DFT results

A Ga atom (bonded to 4 O; 2.53 Å from the defect) at interstitial H (charge -1; as a hydroxyl; nearest metals Ga at 2.3 Å, Ga at 2.5 Å, Ga at 2.6 Å, Ga at 2.7 Å and Ga at 2.7 Å) in amorphous In-Ga-O with In:Ga = 1:5 was studied in r²SCAN (remark: such values missed their lab check; a learned potential made the glass; metals trap two of the electrons, and in HSE06 such forms are almost never as stable as charge +1; includes a lasting rearrangement of the glass), where its ⁷¹Ga QCC (C_Q) equals -15.3 MHz and its EFG asymmetry parameter η equals 0.55.
Ca on Ga's site next to interstitial Ga in beta-Ga2O3 (C2/m) (charge +2, on the Ga site with 4 O at 1.84 to 1.87 Å and the Ga site with 6 O at 1.94 to 2.07 Å, atom: O with 4 Ga at 1.88 to 2.22 Å and 1 Ca at 2.59 Å, 1.8 Å from the defect) was studied in r2SCAN ΔSCF (remark: such values missed their lab check), where its ΔE_B(O 1s) relative to the same site in the perfect lattice equals 1.28 eV, its O 1s BE shift referenced to the mean over O sites in the pristine host equals 1.38 eV, its initial-state O 1s binding-energy shift with respect to the corresponding site in the pristine crystal equals 1.30 eV and its screening contribution to the O 1s binding-energy shift with respect to the corresponding site in the pristine crystal equals -0.02 eV.
The (Va_O + N_O) complex in zircon (ZrSiO4) (charge +3, atom: N with 1 O at 1.56 Å, 1 Si at 1.81 Å and 2 Zr at 2.25 to 2.38 Å, part of the defect) was studied in PBEsol ΔSCF on r2SCAN geometries (remark: such values missed their lab check), where its N 1s core-level binding energy shift relative to substitutional N on the O site in charge state -1 equals 4.86 eV.
An O atom (bonded to 4 Zr at 2.11 to 2.36 Å; 2.2 Å from the defect's centre; 5.9 Å into the amorphous ZrO2 from the interface) at an O vacancy (charge +1; spin moment 1 μB; 5.6 Å into the amorphous ZrO2 from the interface) in a stack of a-ZrO2/a-Al2O3 stack was studied in HSE06 ΔSCF (remark: atoms' shifts narrowly missed their lab check; one small model of the interface; the mean of any spin-split line; includes a wider rearrangement of the stack), where its O 1s binding energy shift relative to the average inside the defect-free amorphous ZrO2 equals 0.57 eV.
Within ωB97X-D3(BJ), the gas-phase protolysis Ni(CH2CHCH2)2 + HI → Ni(CH2CHCH2)I + CH3CHCH2 is found to have a ΔS_rxn at 298 K and 1 bar of 59.0 J/(mol K) and a change in zero-point energy on reaction of 11.6 kJ/mol.
Bi_2 cluster on the hydroxylated (-111) surface of monoclinic HfO2 with 2.3 nm⁻² terminal OH and 2.3 nm⁻² bridging OH (lowest-energy structure found, unreacted with the surface) was studied in rev-vdW-DF2 (remark: the same calculation in r2SCAN+rVV10 missed its lab check), where its energy gain per atom on clustering of isolated adatoms (positive if clustering is favorable) equals 1.10 eV, its detachment energy of one atom to an isolated adatom equals 2.19 eV and its per-atom atomisation energy of the adsorbed cluster into gas-phase atoms, leaving the clean slab equals 1.90 eV.
The point defect Rh_In in bixbyite indium sesquioxide (charge +1, spin 1/2, on the In site with 6 O at a mean 2.18 Å, about Ci symmetry, nucleus: In with 6 O at 2.13 to 2.27 Å, 3.34 Å from the atom with the most spin, mean of 2 alike) was studied in DD-PBE0 on HSE06 geometries, where its e²Qq/h of ¹¹⁵In equals 157 MHz and its atomic spin population (Voronoi partitioning) equals -0.001 electrons.
Within PW6B95-D3(BJ)//ωB97X-D3(BJ), the gas-phase reaction Ti(NH2)2Br2 + NH3 → Ti(NH2)3Br + HBr (remark: the same calculation in ωB97M-V missed its lab check on transition metals' reaction enthalpies) is found to have a reaction enthalpy ΔH_r (298 K) of 81.7 kJ/mol.